First-principles data

| Compound | Symmetry | Case | Functional | Remark | Result |
|---|---|---|---|---|---|
| PtNi5(10-10) slab | P-3m1, #164 | film thickness 6.6 Å | MEAM (force field) | - | specific surface energy 1.76 J m-2 |
| Y3AlSe2 | - | (001) surface slab, ca. 13 Å thick, in the ordered crystal's own setting | HSE12s | doubtful | work function φ 2.64 eV |